Computed values

Q: What does r2SCAN give for a F atom occupying an O lattice site in ferroelectric orthorhombic zirconium dioxide (on the 4a site with 3 Zr + 1 O neighbours at a mean 2.23 Å)?
A: The distance from the F atom to its nearest neighbour, Zr (charge 0) is 2.20 Å and the displacement of the F atom from the lattice site (charge 0) is 0.03 Å.